First-principles data

Li4Mg2Al5H5 (R-3m) by r²SCAN+rVV10 => ΔEf -0.18 eV per atom
tetragonal AuTcSc₂ (P4/mmm) by r2SCAN => total magnetic moment per atom 0.00 μB per atom
orthorhombic CuNaRbI₃ (Cmcm) by r²SCAN+rVV10 => theoretical density 4.49 g/cm3, energy above the convex hull of competing phases 10 meV atom⁻¹, cohesive energy per atom 2.86 eV per atom
monoclinic FeKSeS (C2/m) by r2SCAN => average volume per atom 27.1 Å^3/atom
monoclinic Hg₂PbSeS₂ (C2) by HSE06+D3 => average volume per atom 24.7 Å^3/atom
trigonal gallium selenide (GaSe) (P-3m1) by r²SCAN+rVV10 => total magnetic moment per atom 0.00 μB per atom
Ca2PF (Pmmn) by r²SCAN, of the electrons alone, at long wavelengths => index of refraction 2.334, birefringence Δn 0.406
tetragonal Be₂Au₂Th (I4/mmm), element: Au by PBEsol, harmonic => softest optical mode frequency at q = 0 in GGA-PBEsol (negative if unstable) 63 cm-1, ω_max(Γ) (PBEsol, no NAC) 452 cm-1, PBEsol-calculated frequency of the lowest-lying cell-doubling phonon (negative for an unstable mode) 30 cm-1, GGA-PBEsol frequency of the leading phonon instability (negative, 0 if absent) 0 cm-1, upper edge of the PBEsol phonon spectrum 452 cm-1, average phonon wavenumber in GGA-PBEsol 194 cm-1
tetragonal PaNdO₄ (P4/mmm) by r²SCAN, of the electrons alone, at long wavelengths => index of refraction 2.262, birefringence Δn 0.092
NaAsTe2 (R-3m) by HSE06 => calculated band gap 1.25 eV
trigonal Cu₂LaBaSb₂ (P-3m1) by isotropic Eliashberg theory in PBEsol => superconducting transition temperature from isotropic Eliashberg theory 0.1 K
tetragonal Tl₂PdNa (P4/mmm) by r2SCAN => average volume per atom 23.0 Å^3/atom
tetragonal Rh₂ThGe₂ (P4/nmm) by r2SCAN => ΔEf -0.94 eV per atom
hexagonal GaZn₃YBaO₇ (P6₃mc) by r²SCAN+rVV10 => total magnetic moment per atom 0.00 μB per atom
cobalt triphosphide skutterudite by HSE06 => total magnetic moment per atom 0.00 μB per atom
cubic Ga₆NiU₂ (Fm-3m) by PBEsol => mean linear thermal expansion coefficient at room temperature (full QHA, PBEsol) 12.4 ppm/K, PBEsol percentage of the other modes' thermal expansion cancelled at room temperature by phonons that stiffen on expansion 0.0 %
monoclinic PdZnBi₂O₆ (P2₁/c) by r2SCAN => theoretical density 9.12 g/cm3, cohesive energy per atom 3.83 eV per atom
monoclinic LiPS₄ (C2/m) by r2SCAN => ΔEf -0.55 eV per atom
cubic sodium bromate (NaBrO₃) (P2₁3) by at 0 K, r²SCAN => maximum clamped Pockels coefficient r^S 1.36 pm/V, maximum ratio of clamped n³r to the dielectric constant in the field direction 1.02 pm/V, clamped (n³r)_max 5.9 pm/V
monoclinic IrPtSe₄ (P2/m) by r2SCAN => vF (rms) 6.52 10⁵ m/s, r2SCAN plasma frequency anisotropy ωp,max − ωp,min 1.21 eV
hexagonal ZnMg₂YN₃ (P6₃/mmc) by DD-r²SCANH with spin-orbit coupling => calculated band gap 2.39 eV
rhombohedral ordered SrMg₁.₅Hg₀.₅ (R-3m) by r2SCAN => theoretical density 4.23 g/cm3, energy above the convex hull of competing phases 41 meV atom⁻¹, cohesive energy per atom 1.76 eV per atom, DOS at the Fermi level 0.71 per eV per atom
monoclinic AlRbBr₃ (P2₁/c) by r2SCAN => ΔEf -1.53 eV per atom
MoSBr (F-43m) by r2SCAN (remark: without LO-TO splitting) => highest optical phonon frequency at Γ 466 cm-1